Computed values

bare (110)-oriented tungsten surface, Cl atom (bonded to 3 W of the surface; one of 3 alike) of the adsorbed product of the step TiCl2* → TiCl* + Cl* (earlier: TiCl4 dissociates at its bond to Cl, then the fragment gives Cl to the face), areal coverage of 0.88 per square nanometer | r²SCAN ΔSCF on r²SCAN+rVV10 geometries (remark: its lab check passed, but had no case like this; the product may have lower forms) | EB(Cl 2p3/2) (EF = 0, calibrated to one experimental line) 199.59 eV
excess Ag atom in non-crystalline W64B20N16, atom relaxed after insertion at the largest voids, unweighted mean over sites | r²SCAN (remark: this method missed its lab check; a learned potential made the glass; the glass settled further at some sites; other atoms move most in some hops; single hops understate the barrier to diffusion) | Em of the easiest single hop 2.34 eV | solution energy at the saddle point of the lowest-barrier hop, relative to bulk Ag 4.39 eV